First-principles data

formula & symmetry & theory & mean atomic volume [Å^3/atom] \\
\hline
trigonal Ni2CuAl2 & P3m1, #156 & PBEsol & 13.1 \\